Computed values

1. hydrogenated amorphous Si network (H12Si108) in which 10% of the atoms are H, one Kr atom: r2SCAN on r2SCAN+rVV10 geometries (remark: not checked against measurements; a learned potential made the glass; in some cells a lower path may be missing) median permeation barrier over 5 cells (highest point on the lowest-barrier path through the glass, relative to the free gas) 5.18 eV, median migration energy Em of 5 model cells (deepest site to the peak of the lowest-barrier path across the glass) 5.13 eV
2. θ-TaN(0001), with a full layer of NH in the places of the next N, Cl atom (in ClMoO2; bonded to Mo; accepting 2 H bonds from N) of the adsorbed product of the step N-H* + MoO2Cl2 → N-MoO2Cl* + HCl, adsorption density 1.12 nm⁻²: r2SCAN on r2SCAN+rVV10 geometries (remark: an idealized termination; the program warned about the relaxation's electronic state; the product may have lower forms) Q_Bader of Cl (ground state) -0.57 e, Bader charge on core-ionised Cl, counting the hole's positive charge 0.03 e, core-hole-induced increase in the adsorbate's Bader electron count (overestimates CT) 0.61
3. indium monophosphide, carbon-for-phosphorus substitution paired with a vacancy on the phosphorus sublattice, charge 0, C1 symmetry, local vibrational mode: the highest of 3, mainly a stretch of In-C: DFT (r2SCAN) mode kinetic energy fraction on the defect C 0.95, modal KE fraction (In neighbour, 2.17 Å from defect C) 0.03, angular deviation from ⟨100⟩ of the motion of the carbon atom in the defect 23 deg
4. F⁻-assisted Si–O hydrolysis step in the aqueous etching of SiO2 (modeled by the SiF3-OSiH3 cluster), explicit solvation by 3 further H2O, 1 mol dm⁻³ etchant, associative mechanism as an alternative to the lowest route found: r2SCAN-D4/SMD//B3LYP-D4 (remark: this method missed its lab check; rough, as a constrained structure stands in for a saddle) ΔG‡(25 °C, largest rise from reactants or any earlier minimum) 36.4 kJ mol⁻¹
5. β-gallium sesquioxide in C2/m, No. 12, arsenic-for-gallium substitution, at the Ga site with 6 O neighbors (average distance 2.00 Å), spin moment 1 μB in the +1 charge state and 0 μB in the 0 charge state, with the +1 charge state in a metastable structure: HSE06 + one-dimensional multiphonon theory (remark: one charge is never the lowest (negative U); from an extrapolated curve; near or past the s-wave limit, so it only shows fast capture; such values missed their lab check badly, and real capture can be far faster) direct NMP electron capture cross section, 300 K, charge state +1 6.7e-13 cm², direct NMP electron capture cross section, 150 K, charge state +1 1.2e-12 cm², direct NMP electron capture cross section, 450 K, charge state +1 4.7e-13 cm², electron capture coefficient Cn at 300 K by direct multiphonon capture, initial charge state +1 1.5e-05 cm³/s, activation energy of the electron capture cross-section near 300 K, charge state +1 -0.02 eV
6. Ge in Fd-3m, interstitial Ti at the perfect screw dislocation, Burgers vector 1/2⟨110⟩, line along ⟨110⟩, core structure: glide set, reconstructed with a double period, one defect per 16.1 Å of line: DFT (r2SCAN) (remark: this method missed its lab check in Si; the core shifts or is rebuilt, so it depends on the defects' spacing; the clean dislocation would itself be charged) binding energy of the defect to the dislocation, positive for attraction, Fermi level 48% of the way from VBM to CBM, charge state -1 at the core vs +1 in the bulk 1.20 eV
7. five-coordinate site of GaF3(01-12), ligand transfer F* + AlCl(CH3)2 → CH3* + AlFCl(CH3), which hands CH3 to a top Ga atom (originally bonded to 5 F), 2.01 nm² surface cell: ωB97M-V//r2SCAN+rVV10 (remark: r2SCAN+rVV10 missed its lab check on barriers; a more strongly bound state lies off this path) Ea,overall (largest rise from any state to a later one, incl. desorption) 2.31 eV
8. iridium monosilicide in Pnma, No. 62, diffusion of interstitial argon, argon substitutes for and ejects a lattice silicon atom during migration, along [010], where diffusion is fastest: RPBE + harmonic transition-state theory on rescaled r2SCAN geometries and vibrations (remark: not checked against measurements; the small cell strains the interstitial, raising its energy; the small cell strains the saddle, raising its energy; one saddle of the network is mostly a move of host atoms, with an assumed prefactor; a lower path may have been missed; most of the impurity would be trapped at vacancies, so a measured diffusivity would be lower) log10 of the diffusion coefficient in m²/s at 100 °C -36.3, log10 of the diffusion coefficient in m²/s at 400 °C -23.4, log10 of the diffusion coefficient in m²/s at 800 °C -17.4, activation energy for diffusion from the Arrhenius slope at 400 °C 2.16 eV, log₁₀[D₀/(m² s⁻¹)] at 400 °C -7.2
9. AlN(10-10) with all Al on-top sites singly occupied by OH and all N on-top sites by H, band of the N-H stretch of weakly hydrogen-bonded NH bonded to three Al (the higher in wavenumber of 2 such; one mode per cell) at the reacting site after the step O-H* + MoO2Cl2 → O-MoO2Cl* + HCl, cell area 0.9 nm²: DFT (PBEsol) (remark: not checked against measurements; the product may have lower forms) infrared band strength per cell for out-of-plane polarisation 52 km/mol
10. ordered Hf0.5Zr0.5O2 in Pc, No. 7, yttrium-for-zirconium substitution paired with the hydrogen interstitial, polar orthorhombic phase, Hf and Zr in alternate (001) planes, charge +1, spin 1/2, about C1 symmetry, nucleus: Hf with 7 O at 2.05 to 2.22 Å, 2.15 Å from the atom with the most spin: DD-PBE0 on HSE06 geometries (remark: a lower, rearranged state exists; the isotropic part lacks core polarization) isotropic hyperfine coupling constant of ¹⁷⁷Hf -21.1 MHz, dipolar ¹⁷⁷Hf hyperfine coupling constant T (A∥ = a_iso + 2T) 0.67 MHz
11. (001)-oriented ferroelectric PbTiO3 film (P4mm) sandwiched between short-circuited nickel-terminated NiAl(001) electrodes, 16 cation planes thick, ending in TiO2 below and PbO above, CsCl-type NiAl strained to fit the film, abrupt single-domain model, at the top electrode: RPBE on r2SCAN+rVV10 geometries (remark: the same calculation in r2SCAN+rVV10 missed its lab check; carriers spilled into the film in r2SCAN+rVV10, so barriers and fields reflect a pinned band edge, not the interface; includes any change in the interface's bonding) electron barrier change ΔΦn upon polarization switching (away from the electrode minus toward it) 0.47 eV
12. gaseous CH3C(CH2)CH3, 10 Pa diluted in 100 Pa N2: unimolecular rate theory on ωB97M-V//PBE0-D3(BJ) (remark: this method missed its lab check on main-group rates; faster routes may be missing) log k upper limit (base 10, k in s⁻¹) for total one-step unimolecular decomposition at 100 °C -34.8, log k upper limit (base 10, k in s⁻¹) for total one-step unimolecular decomposition at 200 °C -23.9, log k upper limit (base 10, k in s⁻¹) for total one-step unimolecular decomposition at 300 °C -16.7, log k upper limit (base 10, k in s⁻¹) for total one-step unimolecular decomposition at 400 °C -11.6
13. bare hex-La2O3(0001), ordered monolayer of the amine C12H27N (R-NH2 → RNH2*, R = dodecyl), coverage 4.99 molecules nm⁻², 2 per surface cell: r2SCAN+rVV10 on rev-vdW-DF2 geometries (remark: this kind of calculation missed its lab check; such changes were mostly too negative) work function change upon coating (vacuum level shift, no band bending) -1.38 eV
14. zirconium(IV) silicate in I41/amd, No. 141, oxygen–silicon divacancy, charge -1, spin 1/2, about C1 symmetry, nucleus: Zr with 8 O at 2.00 to 2.40 Å, 2.15 Å from the atom with the most spin: r2SCAN on HSE06 geometries (remark: this charge is never the stable one; the isotropic part lacks core polarization; in a test radical the isotropic part was over 25% off the all-electron value) ⁹¹Zr anisotropic hyperfine coupling constant b (A∥ = a + 2b) -1.97 MHz
15. Zn2SnO4 (P4122) with 6.25% of the Sn atoms replaced by W (7.7×10²⁰ cm⁻³), periodically repeated neutral dopants, lattice constants fixed at the undoped r2SCAN values, no SOC: DFT (r2SCAN) (remark: not checked against measurements; dopant states pin the Fermi level, so the carrier count is an estimate) doping-induced shift of the lowest sublevel of the split conduction band edge (majority spin) 0.011 eV, majority-spin spectral weight of the lowest CBM sublevel 77 %, doping-induced conduction band edge shift ΔEc for the second split level from the bottom (majority spin) 0.083 eV, spectral weight of the second-lowest level into which the conduction band edge splits, majority spin 21 %
16. indium zinc oxide (amorphous, 1 In per 3 Zn), In atom (bonded to 5 O; 3.76 Å from the defect) at an O vacancy with one H 3.0 Å away (charge -1; as H on metal; the missing O was bonded to 1 In and 3 Zn; the metals nearest to the vacant site are Zn at 1.4 Å, Zn at 1.5 Å, In at 2.1 Å, Zn at 2.5 Å and Zn at 3.2 Å): HSE06 on r2SCAN geometries (remark: such values missed their lab check, which had only other elements; a learned potential made the glass; it may ionize in a larger cell; metals trap two of the electrons, and in HSE06 such forms are almost never as stable as charge +1; the sign means little, as η is near 1) ¹¹⁵In NMR quadrupolar coupling parameter C_Q -141 MHz
17. gallium zinc oxide (amorphous, 1 Ga per 5 Zn), Zn atom (bonded to 4 O; 3.26 Å from the defect) at an O vacancy holding two H (charge 0; as two H on metals; the missing O was bonded to 4 Zn; nearest metals Zn at 1.6 Å, Zn at 2.1 Å, Zn at 2.1 Å, Zn at 2.7 Å and Zn at 3.5 Å): DFT (r2SCAN) (remark: such values missed their lab check; a learned potential made the glass; includes a lasting rearrangement of the glass; the sign means little, as η is near 1) ⁶⁷Zn quadrupolar coupling constant C_Q -12.5 MHz, electric-field-gradient (EFG) asymmetry η 0.99
18. SiH2Cl2 adsorbed on Ni/Si-terminated NiSi(111) precovered with 1.9 (EtCp) per nm², surface cell area 1.54 nm²: optB88-vdW//rev-vdW-DF2 (remark: the same calculation in rev-vdW-DF2 missed its lab check on clean surfaces; an adsorbed state may be short-lived; the clean surface's cell may differ in width) change in adsorption energy relative to the clean surface (positive = weaker binding) -0.13 eV
19. clean GaN(10-10), surface Ga atom (bonded to 3 N, and to O of the adsorbate; 0.1 Å above the adsorbate-free surface's top heavy atom) beside reacted H2O (split into OH (on Ga) and H (on N)), adsorption density 1.01 nm⁻²: PBEsol ΔSCF on r2SCAN+rVV10 geometries (remark: its lab check passed, but had no case like this; other products may be lower) Ga 2p3/2 binding energy shift relative to the substrate peak 0.14 eV
20. interstitial H in amorphous In-Hf-Zn oxide (In:Hf:Zn = 3:1:2): HSE06 (relaxed in HSE06) (remark: a learned potential made the glass; not checked against measurements) σ_sites of the minimum single-hop proton hopping barrier to another O, q = +1 0.24 eV
21. the aqueous cleavage of the Si-F bond of Si(OH)3-F by OH⁻, no further explicit waters, etchant at 1 mol/L, associative path: B3LYP-D4/C-PCM (remark: this method missed its lab check; with so few waters the barrier may be far off) G(top) − G(bottom) at 25 °C for the two points that set the ωB97M-V barrier 67.1 kJ mol⁻¹
22. clean anatase TiO2(101) surface, C atom (in C5HF6O2; bonded to O and 2 C; one of 2 alike) of reacted hexafluoroacetylacetone (enol) (split into C5HF6O2 (on Ti) and H (on O)), adsorption density 0.86 nm⁻²: r2SCAN ΔSCF on r2SCAN+rVV10 geometries (remark: not checked against measurements; other products may be lower) initial-state part of the C 1s shift (relative to C bonded to O and 2 C in gaseous Hhfac, a mean over 2 such atoms) 0.06 eV
23. gaseous SiH3(NSi2H6), name: trisilylamine (TSA): G0W0@ωB97X-D3(BJ)//ωB97X-D3(BJ) negative of the energy of occupied level 1 relative to vacuum, counted from the highest, degenerate levels grouped 10.1 eV, negative of the energy of occupied level 2 relative to vacuum, counted from the highest, degenerate levels grouped 12.3 eV, negative of the energy of occupied level 3 relative to vacuum, counted from the highest, degenerate levels grouped 12.4 eV, negative of the energy of occupied level 4 relative to vacuum, counted from the highest, degenerate levels grouped 12.7 eV, negative of the energy of occupied level 5 relative to vacuum, counted from the highest, degenerate levels grouped 13.9 eV, negative of the energy of occupied level 6 relative to vacuum, counted from the highest, degenerate levels grouped 14.2 eV
24. rutile tin(IV) oxide in P42/mnm, No. 136, nitrogen-for-oxygen substitution paired with a nitrogen-for-oxygen substitution, charge +1, spin 1/2, about C1 symmetry, nucleus: Sn with 4 O at 1.96 to 2.08 Å and 2 N at 2.09 to 2.14 Å, 2.09 Å from the atom with the most spin: PBEsol on HSE06 geometries (remark: this charge is never the stable one; the isotropic part lacks core polarization) isotropic component of the tin-119 hyperfine tensor 233 MHz, axial component b of the tin-119 hyperfine tensor (A∥ = A_iso + 2b) -16.5 MHz